## oxygen interstitial near the interface between orthorhombic Hf0.5Zr0.5O2(100) and amorphous SiO2, site in a-SiO2 at 4.4 Å from interface no. 1, coordinated by 2 Si in the 0 state and by 2 Si in the -2 state
HISS results
remark: one site in one model; the defect moves or rebonds away from this site; not converged with the cell's size; its depth differs with its charge; the same calculation in HSE06 missed its lab check
transition level above valence band of orthorhombic Hf0.5Zr0.5O2 (-1/-2): 5.42 eV